Q: What does DFT-r2SCAN give for N substituting for O (site 4 of 4) in MgCuO2 (P21/m) (6.25% N)?
A: The unit-cell edge length a is 7.457 Å, the lattice parameter b is 2.874 Å, the lattice parameter c is 7.470 Å, the doped-site bond distance d_avg, averaged over the 6 nearest neighbours is 2.102 Å and the ΔV/V (per-atom volumes) is 0.624 %.

In experiments on unstrained Al4C3 (D7_1 type, R-3m), a = 3.33, c = 24.98 Å.
Q: What does DFT-PBEsol give for rhombohedral Al4C3 (at a (0001) biaxial strain of +1.5%)?
A: The unit-cell edge length a is 3.389 Å and the lattice parameter c is 24.93 Å.

Q: What does DFT-PBE give for Pb substituting for Ta in TaP (P-6m2) (1 in 18)?
A: The unit-cell edge length a is 3.349 Å, the lattice parameter c is 3.356 Å, the doped-site bond distance d_avg, averaged over the 6 nearest neighbours is 2.715 Å and the ΔV/V (per-atom volumes) is 2.365 %.

Task: estimate the DFT-PBE result for ordered In0.25Ga0.5Al0.25Sb (No. 6).
Answer: unit-cell edge length a 7.751 Å, lattice parameter b 4.470 Å, lattice parameter c 7.755 Å, density 5.037 g/cc, mean nearest-neighbour distance 2.715 Å and average bond length from Al to its 4 closest atoms 2.710 Å